Calculated properties

Q: What does r2SCAN ΔSCF on r2SCAN+rVV10 geometries give for a surface Ta atom (bonded to 10 Ta, and to F and S of the adsorbate; level with the adsorbate-free surface's top heavy atom; one of 2 alike) beside reacted SF6 (split into FS (on Ta) and 5 × F (on Ta)) on clean Ta(110) (0.81 nm⁻² coverage) (remark: its lab check passed, but had no case like this; other products may be lower)?
A: The Ta 4f7/2 core-level binding energy (CLBE, Fermi-level reference, aligned to one measured peak) is 22.26 eV, the Ta 4f7/2 CLS relative to the substrate component is 0.70 eV, the initial-state contribution to the Ta 4f7/2 core-level shift relative to the substrate peak is 0.73 eV and the final-state relaxation term in BE(Ta 4f7/2) − BE(substrate Ta 4f7/2) is -0.03 eV.